Relaxed structures from a DFT study of a neutral Te atom on As's site in clean AlAs(110)

They can include metastable forms and reference structures, such as a clean host or a free molecule. Learned potentials proposed many of the starting structures, and made any amorphous part.

A slab (Al54As53H12Te, net moment 1 μB), relaxed in r2SCAN+rVV10 with the first 24 atoms held:
120
Lattice="12.0183 0 0 0 11.331 0 0 0 30" pbc="T T F"
H 0 0.912 6
H 4.006 0.912 6
H 8.012 0.912 6
H 2.003 3.366 6.041
H 6.009 3.366 6.041
H 10.015 3.366 6.041
H 0 6.578 6
H 4.006 6.578 6
H 8.012 6.578 6
H 2.003 9.031 6.041
H 6.009 9.031 6.041
H 10.015 9.031 6.041
Al 0 0 7.29
Al 4.006 0 7.29
Al 8.012 0 7.29
As 2.003 4.249 7.29
As 6.009 4.249 7.29
As 10.015 4.249 7.29
Al 0 5.665 7.29
Al 4.006 5.665 7.29
Al 8.012 5.665 7.29
As 2.003 9.915 7.29
As 6.009 9.915 7.29
As 10.015 9.915 7.29
As 0 1.34 9.325
As 4.006 1.34 9.325
As 8.012 1.341 9.324
Al 2.003 2.753 9.258
Al 6.009 2.754 9.257
Al 10.015 2.754 9.257
As 0 7.006 9.324
As 4.006 7.006 9.324
As 8.012 7.006 9.324
Al 2.003 8.419 9.257
Al 6.009 8.419 9.257
Al 10.015 8.419 9.257
As 2.003 4.168 11.275
As 6.009 4.168 11.274
As 10.015 4.168 11.274
Al 0 5.583 11.308
Al 4.006 5.583 11.308
Al 8.012 5.583 11.309
As 2.003 9.834 11.274
As 6.009 9.834 11.273
As 10.015 9.834 11.273
Al 0 11.249 11.309
Al 4.006 11.249 11.309
Al 8.012 11.249 11.308
As 0 1.338 13.303
As 4.006 1.338 13.303
As 8.012 1.339 13.301
Al 2.003 2.754 13.287
Al 6.009 2.754 13.287
Al 10.016 2.754 13.287
As 0 7.005 13.3
As 4.006 7.005 13.3
As 8.012 7.004 13.302
Al 2.003 8.421 13.288
Al 6.009 8.42 13.285
Al 10.015 8.42 13.285
As 2.003 4.169 15.299
As 6.008 4.168 15.298
As 10.016 4.168 15.298
Al 0 5.585 15.294
Al 4.007 5.585 15.294
Al 8.012 5.583 15.296
As 2.003 9.834 15.3
As 6.009 9.835 15.294
As 10.016 9.835 15.294
Al 0 11.251 15.3
Al 4.006 11.251 15.3
Al 8.012 11.25 15.296
As -0.001 1.341 17.298
As 4.007 1.341 17.298
As 8.012 1.344 17.289
Al 2.003 2.755 17.309
Al 6.01 2.758 17.311
Al 10.014 2.758 17.311
As 0 7.008 17.286
As 4.006 7.007 17.286
As 8.012 7.006 17.287
Al 2.003 8.423 17.313
Al 6.011 8.423 17.305
Al 10.013 8.424 17.305
As 2.003 4.175 19.327
As 6.015 4.155 19.334
As 10.01 4.155 19.334
Al 4.022 5.584 19.275
Al 8.012 5.588 19.279
Al 12.003 5.585 19.275
As 2.003 9.818 19.336
As 6.018 9.821 19.322
As 10.007 9.821 19.321
Al 4.013 11.237 19.282
Al 12.012 11.237 19.282
Al 8.012 11.256 19.28
As 4.031 1.332 21.302
As 8.012 1.35 21.292
As 11.994 1.333 21.302
Al 2.003 2.689 21.285
As 8.012 7.021 21.284
As 4.011 7.058 21.251
As 12.014 7.058 21.251
Al 6.018 2.798 21.412
Al 10.006 2.797 21.412
Al 2.003 8.483 21.431
Al 6.026 8.477 21.405
Al 9.999 8.477 21.405
Al 4.21 5.184 22.715
Al 11.814 5.187 22.718
Al 8.012 5.148 22.807
Al 4.01 10.778 22.825
Al 8.012 10.807 22.823
Al 12.014 10.778 22.826
As 6.06 3.981 23.587
As 9.965 3.981 23.586
Te 2.003 4.057 23.624
As 2.003 9.669 23.575
As 6.018 9.664 23.554
As 10.007 9.664 23.554

A slab (Al54As53H12Te, net moment 1 μB), relaxed in r2SCAN+rVV10 with the first 24 atoms held:
120
Lattice="12.0183 0 0 0 11.331 0 0 0 30" pbc="T T F"
H 0 0.912 6
H 4.006 0.912 6
H 8.012 0.912 6
H 2.003 3.366 6.041
H 6.009 3.366 6.041
H 10.015 3.366 6.041
H 0 6.578 6
H 4.006 6.578 6
H 8.012 6.578 6
H 2.003 9.031 6.041
H 6.009 9.031 6.041
H 10.015 9.031 6.041
Al 0 0 7.29
Al 4.006 0 7.29
Al 8.012 0 7.29
As 2.003 4.249 7.29
As 6.009 4.249 7.29
As 10.015 4.249 7.29
Al 0 5.665 7.29
Al 4.006 5.665 7.29
Al 8.012 5.665 7.29
As 2.003 9.915 7.29
As 6.009 9.915 7.29
As 10.015 9.915 7.29
As 0 1.341 9.324
As 4.006 1.34 9.325
As 8.012 1.341 9.324
Al 2.003 2.753 9.257
Al 6.009 2.753 9.257
Al 10.015 2.754 9.257
As 0 7.006 9.324
As 4.006 7.006 9.324
As 8.012 7.006 9.324
Al 2.003 8.419 9.258
Al 6.009 8.419 9.258
Al 10.015 8.419 9.257
As 2.003 4.168 11.275
As 6.009 4.168 11.275
As 10.015 4.168 11.273
Al 0 5.583 11.309
Al 4.006 5.583 11.307
Al 8.012 5.583 11.309
As 2.003 9.834 11.275
As 6.009 9.834 11.275
As 10.015 9.834 11.273
Al 0 11.249 11.308
Al 4.006 11.25 11.31
Al 8.012 11.249 11.308
As 0 1.338 13.301
As 4.006 1.338 13.304
As 8.012 1.338 13.301
Al 2.003 2.754 13.288
Al 6.009 2.754 13.288
Al 10.015 2.754 13.286
As 0.001 7.005 13.301
As 4.006 7.006 13.298
As 8.011 7.005 13.301
Al 2.003 8.422 13.288
Al 6.01 8.422 13.288
Al 10.015 8.419 13.286
As 2.002 4.168 15.299
As 6.01 4.168 15.299
As 10.015 4.173 15.292
Al 0 5.586 15.296
Al 4.006 5.583 15.287
Al 8.012 5.586 15.296
As 2.004 9.834 15.301
As 6.009 9.834 15.301
As 10.015 9.831 15.295
Al 8.015 11.249 15.296
Al 12.015 11.249 15.296
Al 4.006 11.252 15.303
As 4.006 1.346 17.295
As 8.023 1.341 17.286
As 12.007 1.341 17.286
Al 1.992 2.748 17.308
Al 6.02 2.748 17.308
Al 10.015 2.772 17.31
As 4.006 7.011 17.283
As 8.016 7.008 17.291
As 12.014 7.008 17.291
Al 1.993 8.422 17.313
Al 6.019 8.422 17.313
Al 10.015 8.43 17.314
Al 4.006 5.46 19.16
As 1.973 4.135 19.34
As 6.04 4.135 19.34
As 10.015 4.165 19.333
Al 8.02 5.598 19.287
Al 12.011 5.598 19.287
As 1.999 9.844 19.317
As 6.013 9.844 19.317
As 10.015 9.811 19.339
Al 4.006 11.268 19.297
Al 8.03 11.258 19.282
Al 12 11.258 19.282
As 4.006 1.367 21.296
As 8.025 1.357 21.28
As 12.006 1.357 21.28
As 8.025 7.019 21.306
As 12.005 7.019 21.306
Al 1.991 2.776 21.429
Al 6.021 2.776 21.429
Al 10.015 2.801 21.411
Te 4.006 7.002 21.363
Al 10.015 8.475 21.44
Al 1.837 8.618 21.448
Al 6.175 8.618 21.448
Al 8.025 5.142 22.838
Al 12.006 5.142 22.838
Al 4.006 10.825 22.82
Al 8.036 10.848 22.847
Al 11.994 10.848 22.847
Al 4.006 4.859 22.935
As 1.921 3.924 23.611
As 6.091 3.924 23.611
As 10.015 3.999 23.557
As 1.989 9.739 23.601
As 6.023 9.739 23.601
As 10.015 9.687 23.579

A slab (Al54As53H12Te, net moment 1 μB), relaxed in r2SCAN+rVV10 with the first 24 atoms held:
120
Lattice="12.0183 0 0 0 11.331 0 0 0 30" pbc="T T F"
H 0 0.912 6
H 4.006 0.912 6
H 8.012 0.912 6
H 2.003 3.366 6.041
H 6.009 3.366 6.041
H 10.015 3.366 6.041
H 0 6.578 6
H 4.006 6.578 6
H 8.012 6.578 6
H 2.003 9.031 6.041
H 6.009 9.031 6.041
H 10.015 9.031 6.041
Al 0 0 7.29
Al 4.006 0 7.29
Al 8.012 0 7.29
As 2.003 4.249 7.29
As 6.009 4.249 7.29
As 10.015 4.249 7.29
Al 0 5.665 7.29
Al 4.006 5.665 7.29
Al 8.012 5.665 7.29
As 2.003 9.915 7.29
As 6.009 9.915 7.29
As 10.015 9.915 7.29
As 0 1.34 9.324
As 4.006 1.34 9.325
As 8.013 1.34 9.324
Al 2.003 2.753 9.257
Al 6.009 2.753 9.257
Al 10.015 2.754 9.257
As 0 7.006 9.325
As 4.006 7.007 9.322
As 8.012 7.006 9.325
Al 2.003 8.419 9.257
Al 6.01 8.419 9.257
Al 10.015 8.419 9.257
As 2.003 4.168 11.274
As 6.009 4.168 11.274
As 10.015 4.169 11.274
Al 0 5.583 11.31
Al 4.006 5.583 11.304
Al 8.012 5.583 11.31
As 2.003 9.834 11.274
As 6.009 9.834 11.274
As 10.015 9.833 11.274
Al -0.001 11.249 11.309
Al 4.006 11.25 11.31
Al 8.013 11.249 11.309
As -0.001 1.339 13.302
As 4.006 1.339 13.305
As 8.013 1.339 13.302
Al 2.003 2.754 13.288
Al 6.01 2.754 13.287
Al 10.015 2.756 13.288
As 0.001 7.004 13.303
As 4.006 7.006 13.294
As 8.011 7.004 13.303
Al 2.002 8.421 13.287
Al 6.01 8.421 13.287
Al 10.015 8.418 13.286
As 2.002 4.166 15.3
As 6.01 4.166 15.3
As 10.015 4.171 15.298
Al 0.001 5.585 15.3
Al 4.006 5.583 15.283
Al 8.012 5.585 15.3
As 2.003 9.836 15.299
As 6.01 9.836 15.299
As 10.015 9.831 15.295
Al 4.006 11.252 15.302
Al 8.016 11.251 15.297
Al 12.015 11.251 15.297
As 4.006 1.346 17.296
As 8.023 1.339 17.291
As 12.008 1.339 17.291
Al 1.992 2.75 17.313
Al 6.02 2.75 17.313
Al 10.015 2.771 17.319
As 4.006 7.015 17.275
As 8.015 7.009 17.294
As 12.016 7.009 17.294
Al 1.995 8.424 17.311
Al 6.017 8.424 17.311
Al 10.015 8.427 17.312
Al 4.006 5.48 19.165
As 1.978 4.143 19.337
As 6.034 4.143 19.337
As 10.015 4.167 19.341
Al 8.018 5.602 19.294
Al 12.012 5.602 19.294
As 2.003 9.841 19.32
As 6.009 9.841 19.32
As 10.015 9.807 19.337
Al 4.006 11.28 19.303
Al 8.029 11.258 19.289
Al 12.002 11.258 19.289
As 0.002 1.373 21.28
As 4.006 1.393 21.298
As 8.011 1.373 21.28
As 8.023 7.009 21.327
As 12.007 7.009 21.327
Al 2.001 2.815 21.447
Al 6.011 2.815 21.447
Al 10.015 2.795 21.419
Te 4.006 6.942 21.39
Al 10.015 8.45 21.429
Al 1.879 8.561 21.425
Al 6.133 8.561 21.425
Al 0.007 5.146 22.903
Al 8.006 5.145 22.903
Al 4.006 10.882 22.854
Al 8.032 10.885 22.861
Al 11.999 10.885 22.861
Al 4.006 5.238 23.533
As 1.94 3.938 23.599
As 6.073 3.938 23.599
As 10.015 4.002 23.556
As 1.992 9.731 23.561
As 6.02 9.73 23.561
As 10.015 9.697 23.553

A slab (Al54As53H12Te, net moment 1 μB), relaxed in r2SCAN+rVV10 with the first 24 atoms held:
120
Lattice="12.0183 0 0 0 11.331 0 0 0 30" pbc="T T F"
H 0 0.912 6
H 4.006 0.912 6
H 8.012 0.912 6
H 2.003 3.366 6.041
H 6.009 3.366 6.041
H 10.015 3.366 6.041
H 0 6.578 6
H 4.006 6.578 6
H 8.012 6.578 6
H 2.003 9.031 6.041
H 6.009 9.031 6.041
H 10.015 9.031 6.041
Al 0 0 7.29
Al 4.006 0 7.29
Al 8.012 0 7.29
As 2.003 4.249 7.29
As 6.009 4.249 7.29
As 10.015 4.249 7.29
Al 0 5.665 7.29
Al 4.006 5.665 7.29
Al 8.012 5.665 7.29
As 2.003 9.915 7.29
As 6.009 9.915 7.29
As 10.015 9.915 7.29
As 0 1.339 9.325
As 4.006 1.339 9.325
As 8.012 1.34 9.325
Al 2.003 2.751 9.253
Al 6.009 2.753 9.257
Al 10.016 2.753 9.257
As 0 7.007 9.324
As 4.006 7.007 9.324
As 8.012 7.005 9.325
Al 2.003 8.42 9.258
Al 6.01 8.42 9.257
Al 10.015 8.42 9.257
As 2.003 4.172 11.263
As 6.008 4.168 11.273
As 10.016 4.168 11.273
Al 4.008 5.585 11.309
Al 8.012 5.582 11.309
Al 12.017 5.585 11.309
As 2.003 9.833 11.277
As 6.01 9.833 11.274
As 10.015 9.833 11.274
Al -0.001 11.248 11.311
Al 4.007 11.248 11.311
Al 8.012 11.25 11.311
As -0.001 1.338 13.305
As 4.007 1.338 13.305
As 8.012 1.343 13.301
Al 2.003 2.752 13.265
Al 6.01 2.756 13.287
Al 10.015 2.756 13.287
As -0.001 7.004 13.304
As 4.007 7.004 13.304
As 8.012 6.999 13.302
Al 2.003 8.419 13.291
Al 6.013 8.418 13.286
Al 10.011 8.418 13.286
As 2.003 4.183 15.268
As 6.015 4.167 15.3
As 10.009 4.167 15.3
Al 4.022 5.586 15.301
Al 8.012 5.595 15.309
Al 12.002 5.586 15.301
As 2.003 9.833 15.301
As 6.021 9.834 15.292
As 10.004 9.834 15.292
Al 4.016 11.236 15.294
Al 12.008 11.236 15.294
Al 8.012 11.263 15.302
Al 2.003 2.638 17.152
As 4.034 1.313 17.301
As 8.012 1.338 17.307
As 11.991 1.313 17.301
Al 6.019 2.766 17.317
Al 10.006 2.766 17.317
As 4.015 7.032 17.28
As 8.012 7.009 17.307
As 12.009 7.032 17.28
Al 2.003 8.442 17.33
Al 6.025 8.45 17.323
Al 10 8.45 17.323
Al 8.012 5.589 19.309
Al 4.18 5.71 19.315
Al 11.844 5.71 19.314
Al 0.003 11.238 19.322
Al 4.003 11.238 19.322
Al 8.012 11.254 19.315
Te 2.003 4.141 19.361
As 6.032 4.134 19.354
As 9.992 4.134 19.354
As 2.003 9.818 19.351
As 6.012 9.822 19.354
As 10.013 9.822 19.354
As 4.031 1.331 21.335
As 11.994 1.331 21.334
As 8.012 1.357 21.313
As 4.015 7.039 21.344
As 8.012 7.019 21.306
As 12.01 7.038 21.343
Al 2.003 8.47 21.441
Al 6.016 2.801 21.473
Al 10.008 2.8 21.472
Al 6.025 8.472 21.454
Al 9.999 8.472 21.454
Al 2.004 2.653 21.684
Al 4.024 5.112 22.827
Al 8.012 5.14 22.836
Al 11.999 5.113 22.828
Al 4.023 10.761 22.847
Al 8.012 10.809 22.845
Al 12.002 10.763 22.848
As 6.021 4.014 23.597
As 10.003 4.013 23.595
As 2.002 4.067 23.646
As 2.003 9.664 23.58
As 6.029 9.664 23.595
As 9.996 9.664 23.595

A slab (Al54As53H12Te, net moment 1 μB), relaxed in r2SCAN+rVV10 with the first 24 atoms held:
120
Lattice="12.0183 0 0 0 11.331 0 0 0 30" pbc="T T F"
H 0 0.912 6
H 4.006 0.912 6
H 8.012 0.912 6
H 2.003 3.366 6.041
H 6.009 3.366 6.041
H 10.015 3.366 6.041
H 0 6.578 6
H 4.006 6.578 6
H 8.012 6.578 6
H 2.003 9.031 6.041
H 6.009 9.031 6.041
H 10.015 9.031 6.041
Al 0 0 7.29
Al 4.006 0 7.29
Al 8.012 0 7.29
As 2.003 4.249 7.29
As 6.009 4.249 7.29
As 10.015 4.249 7.29
Al 0 5.665 7.29
Al 4.006 5.665 7.29
Al 8.012 5.665 7.29
As 2.003 9.915 7.29
As 6.009 9.915 7.29
As 10.015 9.915 7.29
As 0 1.34 9.325
As 4.006 1.339 9.327
As 8.012 1.34 9.325
Al 2.003 2.753 9.257
Al 6.009 2.753 9.257
Al 10.015 2.754 9.258
As 0.001 7.006 9.324
As 4.006 7.01 9.319
As 8.012 7.006 9.324
Al 2.001 8.421 9.258
Al 6.011 8.421 9.258
Al 10.015 8.418 9.257
As 2.002 4.167 11.275
As 6.01 4.167 11.275
As 10.015 4.171 11.273
Al 0 5.585 11.309
Al 4.006 5.581 11.294
Al 8.013 5.585 11.309
As 2.002 9.834 11.277
As 6.01 9.834 11.277
As 10.015 9.83 11.273
Al 4.006 11.249 11.314
Al 8.016 11.248 11.31
Al 12.014 11.248 11.31
As 4.006 1.337 13.308
As 8.023 1.339 13.299
As 12.008 1.339 13.299
Al 1.995 2.743 13.282
Al 6.018 2.743 13.282
Al 10.015 2.767 13.291
As 4.006 7.016 13.283
As 8.017 7.003 13.304
As 12.014 7.003 13.304
Al 1.989 8.421 13.29
Al 6.023 8.421 13.29
Al 10.015 8.428 13.295
Al 4.006 5.471 15.16
As 1.977 4.142 15.303
As 6.035 4.142 15.303
As 10.015 4.167 15.309
Al 8.02 5.592 15.305
Al 12.01 5.592 15.305
As 10.015 9.834 15.306
As 1.996 9.857 15.286
As 6.016 9.857 15.286
Al 4.006 11.269 15.322
Al 8.028 11.271 15.31
Al 12.003 11.271 15.31
As 4.006 1.341 17.318
As 8.019 1.341 17.313
As 12.011 1.341 17.313
Al 1.999 2.749 17.344
Al 6.013 2.749 17.344
Al 10.015 2.771 17.343
As 8.036 6.992 17.312
As 11.995 6.992 17.312
Al 10.015 8.44 17.339
Al 1.839 8.552 17.344
Al 6.173 8.552 17.344
Te 4.006 6.979 17.358
Al 8.023 5.589 19.335
Al 12.008 5.589 19.335
Al 4.006 11.265 19.33
Al 8.029 11.269 19.332
Al 12.001 11.269 19.332
As 1.959 4.119 19.368
As 6.053 4.119 19.368
As 10.015 4.152 19.364
As 1.993 9.847 19.385
As 6.019 9.847 19.385
As 10.015 9.818 19.358
Al 4.006 5.404 19.607
As 4.006 1.356 21.329
As 8.016 1.355 21.33
As 12.015 1.355 21.33
As 0 7.02 21.325
As 8.013 7.02 21.325
As 4.006 7.055 21.388
Al 10.015 8.45 21.449
Al 2.003 2.789 21.486
Al 6.009 2.789 21.486
Al 10.015 2.786 21.458
Al 1.989 8.46 21.469
Al 6.023 8.46 21.469
Al 4.006 5.059 22.787
Al 4.006 10.794 22.843
Al 0.003 5.138 22.862
Al 8.009 5.138 22.862
Al 8.022 10.815 22.865
Al 12.009 10.815 22.865
As 1.986 4.009 23.605
As 6.026 4.009 23.605
As 10.015 4.012 23.577
As 1.993 9.687 23.588
As 6.02 9.687 23.588
As 10.015 9.662 23.579

A slab (Al54As53H12Te, net moment 1 μB), relaxed in r2SCAN+rVV10 with the first 24 atoms held:
120
Lattice="12.0183 0 0 0 11.331 0 0 0 30" pbc="T T F"
H 0 0.912 6
H 4.006 0.912 6
H 8.012 0.912 6
H 2.003 3.366 6.041
H 6.009 3.366 6.041
H 10.015 3.366 6.041
H 0 6.578 6
H 4.006 6.578 6
H 8.012 6.578 6
H 2.003 9.031 6.041
H 6.009 9.031 6.041
H 10.015 9.031 6.041
Al 0 0 7.29
Al 4.006 0 7.29
Al 8.012 0 7.29
As 2.003 4.249 7.29
As 6.009 4.249 7.29
As 10.015 4.249 7.29
Al 0 5.665 7.29
Al 4.006 5.665 7.29
Al 8.012 5.665 7.29
As 2.003 9.915 7.29
As 6.009 9.915 7.29
As 10.015 9.915 7.29
As 4.006 1.338 9.327
As 8.023 1.339 9.322
As 12.008 1.339 9.322
Al 1.993 2.741 9.251
Al 6.019 2.741 9.251
Al 10.015 2.764 9.262
As 4.006 7.024 9.312
As 8.018 7.004 9.327
As 12.012 7.004 9.327
Al 1.985 8.422 9.26
Al 6.027 8.422 9.26
Al 10.015 8.43 9.266
Al 4.006 5.461 11.165
As 1.974 4.139 11.28
As 6.038 4.139 11.28
As 10.015 4.165 11.287
Al 8.022 5.59 11.317
Al 12.009 5.59 11.317
As 10.015 9.832 11.287
As 1.994 9.86 11.262
As 6.019 9.86 11.262
Al 4.006 11.268 11.331
Al 8.03 11.272 11.324
Al 12.001 11.272 11.324
As 4.006 1.336 13.325
As 8.018 1.337 13.327
As 12.013 1.337 13.327
Al 2.001 2.743 13.322
Al 6.011 2.743 13.322
Al 10.015 2.765 13.322
Te 4.006 6.998 13.339
As 8.036 6.983 13.327
As 11.994 6.983 13.327
Al 10.015 8.433 13.321
Al 1.824 8.557 13.32
Al 6.188 8.557 13.32
As 1.972 4.135 15.338
As 6.04 4.135 15.338
As 10.015 4.163 15.329
As 10.015 9.83 15.328
Al 4.006 11.264 15.345
Al 8.022 5.586 15.362
Al 12.009 5.586 15.362
As 1.994 9.856 15.356
As 6.018 9.856 15.356
Al 8.029 11.268 15.355
Al 12.001 11.268 15.355
Al 4.006 5.44 15.546
As 4.006 1.336 17.334
As 8.025 1.335 17.344
As 12.006 1.335 17.344
As 8.018 7.002 17.337
As 12.013 7.002 17.337
Al 1.992 2.739 17.386
Al 6.02 2.739 17.386
Al 10.015 2.767 17.374
As 4.006 7.018 17.372
Al 1.987 8.421 17.377
Al 6.025 8.421 17.377
Al 10.015 8.429 17.367
Al -0.001 5.574 19.348
Al 8.013 5.574 19.348
Al 4.006 11.235 19.341
Al 8.018 11.234 19.348
Al 12.013 11.234 19.348
As 2.002 4.15 19.375
As 6.011 4.15 19.375
As 10.015 4.154 19.376
Al 4.006 5.571 19.375
As 2.001 9.814 19.375
As 6.011 9.814 19.375
As 10.015 9.807 19.376
As -0.001 1.351 21.327
As 4.006 1.351 21.322
As 8.013 1.351 21.327
As 0.002 7.016 21.332
As 4.006 7.019 21.348
As 8.011 7.016 21.332
Al 2.003 2.781 21.467
Al 6.01 2.781 21.467
Al 10.015 2.782 21.466
Al 2.001 8.45 21.471
Al 6.011 8.45 21.471
Al 10.015 8.443 21.469
Al 4.006 10.797 22.849
Al 0.001 5.125 22.853
Al 4.006 5.122 22.862
Al 8.012 5.126 22.853
Al 8.014 10.796 22.851
Al 12.017 10.796 22.851
As 2.001 4 23.59
As 6.012 4 23.59
As 10.015 4.004 23.587
As 2.003 9.678 23.589
As 6.01 9.678 23.589
As 10.015 9.672 23.587
